Simulation summary

At the the study of adsorption in HSE06 (starting from r2SCAN's structures) level, Ti2NiSi2(20-1) (No. 12) shows an adsorption energy of Cl by HSE06 of -2.001 eV.
According to the study of adsorption in HSE06 (starting from r2SCAN's structures), Mg2Ga(11-22) (No. 190) has an adsorption energy of Cl by HSE06 of -2.20 eV.